monoclinic SnTiHf2S8 (P2/m), 2D slab, 2 layers thick by PBE+D3(BJ) → cleavage energy 0.42 J/m2
trigonal VSe2 (P-3m1), 2D slab, 2 layers thick by PBE+D3(BJ) → cleavage energy 0.62 J/m2
rhombohedral AsSbSe2Te (R3m), 2D slab, 2 layers thick by PET-OMat-S+D3(BJ) (machine-learned potential) → cleavage energy 0.39 J/m2
CaCl2 (R-3m), sheet, 5 layers by rev-vdW-DF2 → cleavage energy 0.18 J/m2
HfSnS4 (C2/m), sheet, 2 layers by PBE+D3(BJ) → cleavage energy 0.36 J/m2
trigonal ordered GaTe0.5Se0.5 (P3m1), 2D slab, 2 layers thick by PET-OMat-S+D3(BJ) (machine-learned potential) → cleavage energy 0.32 J/m2
monoclinic Sn2HfS5Se (Cm), 2D slab, 2 layers thick by PBE+D3(BJ) → cleavage energy 0.35 J/m2
3R-WS2 (R3m), 2D slab, 2 layers thick by MACE-MPA-0+D3(BJ) (machine-learned potential) → cleavage energy 0.48 J/m2